At the PBEsol level, the (1 0 0) Ge2HoRu2 surface [I4/mmm] (8.4 Å slab) shows a surface energy per unit area of 2.0 J m-2. At the HSE06 level, the (0001) surface of CrPd3Cu3 [P63/m] (6.6 Å film) (remark: not the ground state; doubtful: it includes the strain energy of another functional's geometry) shows a surface energy per unit area of 1.2 J m-2. According to LDA, the (11-20) AsCaPt surface [P-6m2] (6.3 Å slab) (remark: doubtful: it includes the strain energy of another functional's geometry) has a surface energy per unit area of 1.2 J m-2. According to HSE06, the (110) surface of TaW2Mo [F-43m] (6.7 Å film) (remark: doubtful: it includes the strain energy of another functional's geometry) has a surface energy per unit area of 3.6 J m-2. According to HSE06, the (110) surface of V4Mo5 [C2/m] (3.7 Å film) (remark: doubtful: it includes the strain energy of another functional's geometry) has a surface energy per unit area of 3.2 J m-2. According to r2SCAN+rVV10, the (10-10) IrRu3 surface [P6_3/mmc] (9.3 Å slab) has a surface energy per unit area of 3.6 J m-2. According to MACE-MPA-0 (machine-learned potential), the (1 0 0) PdPt2Ti2 surface [P4/mbm] (10.9 Å slab) has a surface energy per unit area of 2.0 J m-2. According to MACE-MPA-0 (machine-learned potential), the (1 1 0) CuLa4Zn surface [P4/mmm] (5.2 Å slab) has a surface energy per unit area of 0.7 J m-2.